Computed values

Task: estimate the LAK with a full core hole on r2SCAN geometries result for an O atom (neighbours Ga at 1.90 Å (which has 5 O), In at 2.25 Å (6 O), In at 2.25 Å (6 O), In at 2.32 Å (5 O)) in a-InGaZnO4 at a low density of 5.53 g/cm³ (no defects, quench #1, broadening = 1 eV, energy calibrated to expt. ZnO peak) (remark: not checked against measurements; a learned potential made the glass).
Answer: O K-edge XAS peak cross-section (1st of 3 peaks) 0.86 Mb, σ_peak (O K-edge, 2nd of 3 peaks) 0.72 Mb and photoabsorption cross-section σ at the 3rd of 3 O K-edge peaks 0.52 Mb